{"formula": "reaction Rh(C2H4)2(Cp)* → Rh(C2H4)(Cp)* + C2H4* on Rh(111) precovered with 10.2 O per nm²", "case": "in-plane cell area 1.57 nm²", "xc": "rev-vdW-DF2", "stretched Rh-C bond length in the TS geometry (bond breaking) [Å]": 2.67, "ν_imag of the transition state (magnitude, slab frozen) [cm-1]": 60, "net Bader charge on the adsorbate in the activated complex [e]": 1.09, "E_ZPE(TS) − E_ZPE(IS) [eV]": -0.06}